Computed values

r2SCAN+rVV10 run on ordered Mg₀.₅Zn₀.₅Se [#115], Ru substituting for Mg, ordered phase of the alloy (remark: the spin is unsure) finished: local magnetic moment on the Ru atom in charge state -1, within its PAW sphere = 2.28 Bohr magnetons